First-principles data

r2SCAN+rVV10 predicts that CaSb6S8I4 (No. 2) has a theoretical band gap Eg of 1.78 eV.
HSE06 predicts that CsRbPtTe2 (No. 44) has a theoretical band gap Eg of 1.71 eV.
HSE06 gives Sr2MgFeO6 (No. 225) a theoretical band gap Eg of 0.00 eV.
HSE06 predicts that Ca3GeO4Cl2 (No. 62) has a theoretical band gap Eg of 5.92 eV.
HSE06 gives CaMnF6 (R-3) a theoretical band gap Eg of 5.55 eV.
HSE06 predicts that La4SnS3 (No. 139) has a theoretical band gap Eg of 0.00 eV.
HSE06 predicts that DyErO2Br2 (No. 99) (remark: 4f levels left out) has a theoretical band gap Eg of 5.56 eV.
r2SCAN+rVV10 gives Cs3PrAc2Te6 (No. 12) (remark: 4f levels left out) a theoretical band gap Eg of 1.93 eV.
HSE06 predicts that RbKNbF6 (No. 163) has a theoretical band gap Eg of 2.47 eV.
r2SCAN+rVV10 predicts that Ba6As2P (No. 14) has a theoretical band gap Eg of 0.00 eV.
HSE06 gives MnInMoF6 (No. 163) a theoretical band gap Eg of 3.88 eV.
HSE06 gives Sm3MgAlS7 (No. 173) (remark: 4f levels left out) a theoretical band gap Eg of 3.46 eV.
HSE06 gives MgAs2S4 (No. 12) a theoretical band gap Eg of 1.07 eV.
HSE06 gives K6NbAs3O (P213) a theoretical band gap Eg of 1.75 eV.
HSE06 predicts that Ba2CePaP4 (No. 10) has a theoretical band gap Eg of 0.47 eV.
HSE06 gives Cs2Cu2CrTe4 (No. 12) a theoretical band gap Eg of 0.00 eV.